Task: estimate the PBEsol on HSE06 geometries result for Tc on Ga's site in wurtzite GaN (P63mc) (charge +1, spin 1/2, about Cs symmetry, nucleus: N with 1 Tc at 1.92 Å and 3 Ga at 1.98 to 2.01 Å, 1.92 Å from the atom with the most spin).
Answer: isotropic hyperfine parameter A$_{iso}$ of ¹⁴N -1.50 MHz, axial part b of the ¹⁴N hyperfine interaction (A∥ = a$_{iso}$ + 2b) 2.47 MHz, ¹⁴N NQCC 0.15 MHz and spin-up minus spin-down electron count in the atom's Voronoi cell 0.049 electrons

Task: estimate the HSE06 ΔSCF on r2SCAN+rVV10 geometries result for a C atom (in a molecule with no bond to the surface; bonded to 3 H and C; one of 2 alike) of intact adsorbed Ru(EtCp)2 on amorphous Si3N4 with 4.3 NH2 and 4.3 NH per nm² (coverage 0.86 per nm²) (remark: not checked against measurements; one small patch, and a learned potential made the glass; the surface is metastable, as it has a lower form).
Answer: core-level C 1s binding-energy shift (relative to C bonded to 3 H and C in gaseous Ru(EtCp)2) -1.14 eV

Task: estimate the DFT (PBEsol) result for Co diffusion in bulk hcp Ru (remark: the same calculation in r2SCAN missed its lab check).
Answer: activation energy for diffusion (including any defect formation energy) 5.19 eV

Q: What does rev-vdW-DF2 give for Co(CO)4 adsorbed on Si-terminated CoSi2(111) precovered with 8.1 Cl per nm² (1.12 nm² cell) (remark: the surface itself rearranges)?
A: The q$_{Bader}$(ads) is 0.01 e, the work function change upon adsorption, ΔΦ is 0.11 eV and the highest harmonic vibrational frequency of the adsorbate is 2055 cm⁻¹.